Relaxed structures from a DFT study of the ligand transfer F* + Hacac → acac* + HF, which hands acac to the added Zr atom (originally bonded to 6 F) on β-ZrF4(100) with one added ZrF4 unit

They can include metastable forms and reference structures, such as a clean host or a free molecule. Learned potentials proposed many of the starting structures, and made any amorphous part.

A slab (C5F132H8O2Zr33), relaxed in r2SCAN+rVV10 with the first 54 atoms held:
180
Lattice="12.5928 0 0 3.1541 12.1914 0 0 0 30" pbc="T T F"
F 8.293 0.229 6.013
F 3.203 1.425 6
F 3.574 6.325 6.014
F 11.076 7.521 6
F 10.513 4.226 6.604
F 6.764 6.041 6.618
F 5.794 10.322 6.604
F 14.638 12.137 6.617
F 1.495 4.386 6.896
F 9.369 10.482 6.896
F 5.878 0.895 7.079
F 13.751 6.991 7.079
F 4.005 3.724 7.285
F 11.879 9.819 7.285
Zr 4.113 1.719 7.613
Zr 2.83 5.574 7.57
Zr 11.987 7.815 7.613
Zr 10.704 11.67 7.57
F 10.845 2.102 8.087
F 6.126 8.197 8.088
F 8.74 5.354 8.188
F 4.021 11.45 8.188
F 11.486 5.972 8.32
F 6.767 12.068 8.32
F 4.787 5.819 8.4
F 12.66 11.915 8.4
Zr 11.532 0.152 8.48
Zr 10.416 4.125 8.471
Zr 6.812 6.248 8.48
Zr 5.697 10.221 8.471
F 7.436 0.999 9.049
F 2.662 2.151 9
F 2.717 7.094 9.049
F 10.536 8.247 9.001
F 0.376 1.393 9.327
F 5.309 2.244 9.284
F 8.855 3.015 9.265
F 12.305 3.808 9.312
F 6.688 4.335 9.289
F 8.249 7.488 9.327
F 13.182 8.34 9.285
F 4.135 9.111 9.265
F 7.586 9.904 9.312
F 14.561 10.431 9.289
F 2.225 4.56 9.396
F 10.1 10.656 9.396
F 10.72 0.757 10.428
Zr 7.088 2.545 10.386
Zr 1.327 2.974 10.4
F 10.132 5.055 10.414
F 6.001 6.853 10.428
Zr 2.369 8.641 10.386
Zr 9.201 9.069 10.4
F 5.413 11.15 10.414
F 14.067 7.06 11.443
F 11.02 9.434 11.413
F 6.199 0.979 11.456
F 1.839 1.195 11.456
F 8.642 1.625 11.482
F 3.096 3.361 11.494
F 5.615 3.504 11.543
F 8.036 4.028 11.468
F 9.71 7.301 11.452
F 3.926 7.741 11.512
F 3.32 10.14 11.475
F 8.673 10.735 11.537
F 12.288 2.456 11.565
F 13.412 4.638 11.559
F 7.55 8.557 11.555
F 13.517 9.579 11.569
Zr 9.383 5.385 12.332
F 7.489 6.171 12.31
Zr 4.669 11.484 12.349
F 12.229 0.098 12.353
Zr 10.607 1.467 12.363
F 10.303 3.484 12.368
Zr 5.891 7.559 12.371
F 5.582 9.594 12.418
F 5.085 5.704 12.814
F 11.392 5.684 12.772
F 6.675 11.811 12.757
F 13.006 11.781 12.774
F 10.595 11.336 12.986
Zr 12.153 9.924 13.123
F 4.63 1.797 13.173
Zr 4.304 3.81 13.172
F 2.683 5.175 13.213
Zr 13.393 5.993 13.185
F 12.452 7.893 13.194
Zr 8.691 12.089 13.168
F 10.431 9.023 13.845
F 9.364 6.724 13.942
F 2.221 7.43 13.872
F 1.5 0.612 13.989
F 9.279 1.8 13.962
F 2.633 2.795 13.99
F 6.268 3.629 14.027
F 13.057 4.02 14.033
F 8.66 4.331 14.013
F 7.136 7.898 14.035
F 8.347 10.207 14.028
F 6.898 1.208 14.081
F 11.794 1.842 14.085
F 4.637 7.946 14.053
F 14.002 9.754 14.142
F 3.884 10.405 14.075
F 4.839 0.237 15.134
Zr 0.977 2.304 15.122
Zr 7.841 2.757 15.143
F 4.189 4.459 15.132
F 12.842 6.257 15.12
Zr 8.89 8.398 15.091
Zr 3.061 8.798 15.128
F 11.895 10.837 15.064
F 10.73 7.648 15.852
F 9.635 3.145 16.12
F 3.54 6.936 16.115
F 0.195 0.682 16.23
F 2.629 1.426 16.237
F 1.917 3.824 16.223
F 14.023 8.201 16.241
F 7.315 9.182 16.19
F 9.723 9.982 16.212
F 8.277 0.964 16.252
F 6.08 2.325 16.273
F 7.483 4.367 16.418
F 8.327 6.903 16.411
F 15.054 10.407 16.437
F 12.175 3.078 16.479
F 4.658 9.19 16.484
Zr 4.53 1.197 17.043
Zr 11.18 11.2 16.991
Zr 3.344 5.111 17.051
F 12.156 9.413 17.126
F 5.404 5.476 17.184
Zr 12.357 7.254 17.16
F 6.849 11.479 17.242
F 11.476 5.415 17.317
F 6.272 0.047 17.382
F 14.069 5.935 17.357
F 4.033 3.174 17.476
F 13.097 11.783 17.623
Zr 6.142 9.687 17.902
Zr 15.174 11.814 17.894
Zr 10.716 3.475 17.951
Zr 7.321 5.81 17.971
F 6.222 7.622 17.992
F 4.51 11.214 18.049
F 9.196 4.885 18.214
F 10.584 7.761 18.312
F 11.776 1.53 18.452
F 9.34 2.324 18.628
F 8.086 9.581 18.643
F 10.56 10.475 18.752
F 4.408 1.086 18.925
F 3.446 5.336 18.928
F 13.026 7.609 18.905
F 8.295 7.027 19.281
F 6.74 4.718 19.397
F 11.592 3.952 19.573
F 14.91 11.007 19.572
F 5.578 9.542 19.691
Zr 9.629 8.725 19.935
H 9.125 4.895 20.687
O 10.499 7.141 20.981
F 10.92 9.634 21.049
F 8.255 8.952 21.222
H 2.448 6.119 21.377
C 10.74 6.005 21.511
H 12.118 8.145 21.483
C 9.613 5.045 21.65
O 13.015 7.863 21.757
C 12.027 5.695 21.963
C 13.093 6.582 21.994
H 9.934 4.09 22.055
H 12.22 4.68 22.273
H 8.862 5.493 22.307
C 1.877 6.136 22.312
H 1.89 5.138 22.742
H 2.364 6.849 22.976
